Calculated properties

When the (10$\bar{1}$4) As$_{2}$CaGa$_{2}$ surface (R$\bar{3}$m, rhombohedral) (Ga-terminated, with CaAs$_{2}$ beneath, from the bulk band edges) is calculated with DFT (r2SCAN), the electron affinity is 2.96 eV. We ran r2SCAN with HSE06 band edges on an O-on-N substitution in AlN$_{2}$Sc (Pmc2$_{1}$, orthorhombic) (2b position, fractional coordinates 0.5, 0.36, 0.1) and found that its unpaired electrons (charge +1) is 0.00, its unpaired electrons (charge 0) is 1 and its unpaired electrons (charge -1) is 0.00. We ran r2SCAN+rVV10 on the (0001) Hg$_{2}$SSe surface (P3m1, trigonal) (Hg-terminated, with S beneath) and found that its work function is 3.45 eV. We ran r2SCAN+rVV10 with HSE06 band edges on Al vacancy in Al4SnSe7 (Pc) (site 2a at 0.5 0.07 0.0) and found that its emission width at 300 K (electron capture at charge -2) is 0.41 eV. When an O-on-Sb substitution in CaCuSb (P6$_{3}$/mmc, hexagonal) (under the most favorable growth conditions for the defect) is calculated with r2SCAN with HSE06 band edges, the formation energy with Fermi level at valence band top (charge 0) is 2.84 eV, the formation energy with Fermi level at valence band top (charge -1) is 2.85 eV, the formation energy with Fermi level at valence band top (charge -2) is 2.87 eV and the formation energy with Fermi level at valence band top (charge -3) is 2.93 eV. When a Sr-site vacancy in alpha-strontium cyanamide is calculated with hybrid DFT (HSE06) (remark: further charges may be stable), the transition level above valence band (0/-2) is 1.51 eV and the transition level below conduction band (0/-2) is 3.32 eV. We ran DFT (r2SCAN) on the (010) O$_{5}$SSb surface (P$\bar{1}$, triclinic) (O-terminated, with S and O beneath, from the bulk band edges) and found that its ionization energy is 8.06 eV. When an Al–P defect pair ($\mathrm{Al_{Si}}$–$\mathrm{P_{Si}}$) in sinoite (disilicon dinitride oxide) is calculated with DFT (r2SCAN), the binding energy (positive if they attract) (Al_Si(0) + P_Si(+1) → Al_Si–P_Si(+1)) is 0.53 eV, the binding energy (positive if they attract) (Al_Si(-1) + P_Si(+1) → Al_Si–P_Si(0)) is 1.03 eV and the binding energy (positive if they attract) (Al_Si(-1) + P_Si(-1) → Al_Si–P_Si(-2)) is -0.38 eV. When a P-on-S substitution in barium disulfide (C2/c, monoclinic) is calculated with r2SCAN+rVV10 with HSE06 band edges, the unpaired electrons (charge +1) is 0.00, the unpaired electrons (charge 0) is 1 and the unpaired electrons (charge -1) is 0.00. When the (130) Ca$_{4}$GeSe$_{5}$ surface (I4, tetragonal) (Ca$_{4}$GeSe$_{5}$-terminated, with Ca$_{4}$GeSe$_{5}$ beneath, from the bulk band edges) is calculated with hybrid DFT (HSE06), the electron affinity is 2.08 eV. We ran hybrid DFT (HSE06) on a W interstitial in O$_{6}$Sb$_{2}$W (P$\bar{1}$, triclinic) and found that its transition level above valence band (+6/+4) is 1.98 eV and its transition level below conduction band (+6/+4) is 0.47 eV. We ran hybrid DFT (HSE06) on the (01-12) surface of Ti2Ru3As2 (R3m) (ending in half a plane of Ru over As, from the bulk band edges) and found that its electron affinity is 3.79 eV. When As on Ga's site in β-Ga2O3 (C2/m) (site 4i at 0.34 0 0.19) is calculated with r2SCAN with HSE06 band edges (remark: further charges may be stable), the zero phonon line (hole capture at charge 0) is 2.70 eV, the relaxation energy (hole capture at charge 0) is 1.08 eV, the mean phonon energy (hole capture at charge 0) is 67 meV, the lower bound on the Huang Rhys factor (hole capture at charge 0) is 16.1, the classical barrier to nonradiative capture (hole capture at charge 0) is 0.61 eV and the emission peak if radiative (hole capture at charge 0) is 1.63 eV. We ran hybrid DFT (HSE06) on interstitial Y in rock-salt YN (Fm-3m) (remark: further charges may be stable) and found that its transition level above valence band (+3/+2) is 1.10 eV, its transition level below conduction band (+3/+2) is 0.00 eV, its transition level above valence band (+2/+1) is 1.10 eV, its transition level below conduction band (+2/+1) is 0.00 eV, its transition level above valence band (+1/0) is 1.10 eV and its transition level below conduction band (+1/0) is 0.00 eV. We ran DFT (r2SCAN) on the (110) GaNb$_{3}$O$_{9}$ surface (Pmc2$_{1}$, orthorhombic) (terminated by 2 O, with Ga and O beneath) and found that its calculated gap at face is 2.76 eV. When the (010) calcium molybdate surface (C2/m, monoclinic) (terminated by 2 O (out of 6 O), with Ca, half a plane of Mo, 4 O (out of 6 O) and Ca$_{2}$Mo$_{2}$O$_{4}$ beneath, from the bulk band edges) is calculated with hybrid DFT (HSE06), the ionization energy is 7.89 eV. We ran r2SCAN+rVV10 on a neutral vanadium-site vacancy in vanadium ditelluride (C2/m, monoclinic) (in the vanadium-rich limit) and found that its formation energy is 2.16 eV. We ran DFT (r2SCAN) on the (100) surface of CsCl-type CaPd (Pm-3m) (ending in Ca over Pd) and found that its work function is 3.10 eV. When a Cl–Cl defect pair ($\mathrm{Cl_{O}}$–$\mathrm{Cl_{O}}$) in α-alumina is calculated with DFT (r2SCAN), the transition level above valence band (+2/0) is 6.34 eV. We ran r2SCAN+rVV10 on AlCa$_{2}$Pt (R3m, rhombohedral) and found that its exfoliation energy is 42.9 meV/Å², its exfoliation energy is 170 meV/atom, its layer states at Fermi level is 0.70 per eV per atom, its layer work function is 2.62 eV and its layer thickness between outermost nuclei is 3.62 Å. When a silicon divacancy ($\mathrm{V_{Si}}$–$\mathrm{V_{Si}}$) in 4H-silicon carbide is calculated with hybrid DFT (HSE06) (remark: v_Si–v_Si(0) can rearrange into a lower defect; v_Si–v_Si(-1) can rearrange into a lower defect; the host may rearrange around v_Si–v_Si(-1)), the transition level above valence band (0/-1) is 1.66 eV and the transition level below conduction band (0/-1) is 1.48 eV. We ran hybrid DFT (HSE06) on In vacancy in bixbyite In2O3 (Ia-3) (remark: the host may rearrange around v_In(+1)) and found that its net spin moment (charge +1) is 2 μB. When the (011) CuK$_{2}$NbS$_{4}$ surface (Fddd, orthorhombic) (K-terminated, with S beneath, from the bulk band edges) is calculated with hybrid DFT (HSE06), the ionization energy is 4.85 eV. When Ba$_{2}$Co$_{4}$La$_{2}$O$_{11}$ (Pmmm, orthorhombic) is calculated with DFT (r2SCAN), the nearest neighbours (Co–O) is 1.84 Å, the nearest neighbours (La–O) is 2.57 Å and the nearest neighbours (Ba–O) is 2.79 Å. When a La-on-Sr substitution in O$_{8}$SnSrV$_{2}$ (C2/c, monoclinic) (under the most favorable growth conditions for the defect) is calculated with r2SCAN with HSE06 band edges (remark: further charges may be stable), the formation energy with Fermi level at valence band top (charge +1) is -2.64 eV and the formation energy with Fermi level at valence band top (charge 0) is 1.07 eV. When the (010) surface of CaBi2 (Cmcm) (ending in Bi over Ca) is calculated with r2SCAN+rVV10, the outer atoms move out from slab middle (Bi) is 0.17 Å. We ran DFT (r2SCAN) on the (101) CaGe$_{2}$Zn$_{2}$ surface (I4/mmm, tetragonal) (terminated by half a plane of Ca, with Zn beneath) and found that its outer atoms move out from slab middle (Ca) is -0.38 Å. We ran r2SCAN with HSE06 band edges on Li on Mg's site in MgHgO2 (R-3m) (remark: further charges may be stable) and found that its zero phonon line (electron capture at charge 0) is 2.45 eV, its relaxation energy (electron capture at charge 0) is 0.46 eV, its mean phonon energy (electron capture at charge 0) is 53 meV, its lower bound on the Huang Rhys factor (electron capture at charge 0) is 8.6, its classical barrier to nonradiative capture (electron capture at charge 0) is 2.17 eV and its emission peak if radiative (electron capture at charge 0) is 2.00 eV. We ran r2SCAN+rVV10 on BrC$_{2}$ClGd$_{2}$ (Cm, monoclinic) and found that its nearest neighbours (C–C) is 1.33 Å, its nearest neighbours (Gd–C) is 2.35 Å, its nearest neighbours (Gd–Cl) is 2.77 Å and its nearest neighbours (Gd–Br) is 2.90 Å. We ran r2SCAN with HSE06 band edges on a Nb-on-Si substitution in AsCdPSi (I2$_{1}$2$_{1}$2$_{1}$, orthorhombic) and found that its unpaired electrons (charge +1) is 0.00, its unpaired electrons (charge 0) is 1 and its unpaired electrons (charge -1) is 2. We ran r2SCAN with HSE06 band edges on a P interstitial in AlGa$_{3}$P$_{4}$ (I$\bar{4}$2m, tetragonal) (under the most favorable growth conditions for the defect) and found that its formation energy with Fermi level at valence band top (charge +1) is 2.45 eV, its formation energy with Fermi level at valence band top (charge 0) is 3.57 eV and its formation energy with Fermi level at valence band top (charge -1) is 4.86 eV. When the (001) CoCrP surface (Pnma, orthorhombic) (Cr-terminated, with P, Co, Co and P beneath) is calculated with DFT (r2SCAN), the work function is 4.26 eV.